Calculated properties

With PBEsol on r2SCAN+rVV10 geometries, we obtain for a free-standing (111) slab of polar orthorhombic (Pca21) HfO2 with 5 cation layers (polar axis: c, adsorbed NH3: 3 per face, cell area: 45 Å²) (remark: not checked against measurements; sensitive to the arrangement of H) a vacuum level (VL) offset of the +P face with respect to the −P face of -1.43 eV.

Calculations on a free-standing (001) slab of polar orthorhombic (Pca21) Hf0.5Zr0.5O2 with 6 cation layers (HF coverage of 2 per 26 Å² on each side, polar axis along [001], Hf and Zr on alternating planes, faces identified by the as-cut polarization) with HSE06 on r2SCAN+rVV10 geometries (remark: not checked against measurements; the film left that phase as it relaxed, and what it became depends on the search; sensitive to the arrangement of H) yield a vacuum level (VL) offset of the +P face with respect to the −P face of 0.00 eV.

With PBEsol on r2SCAN+rVV10 geometries, we obtain for a free-standing (001) slab of polar orthorhombic (Pca21) ZrO2 with 12 cation layers (polarized along c, with OH⁻ and H⁺ bound to the positive and negative surfaces respectively, each at a coverage of 1 per 27 Å²) (remark: not checked against measurements; sensitive to the arrangement of H) a vacuum level (VL) offset of the +P face with respect to the −P face of 0.31 eV.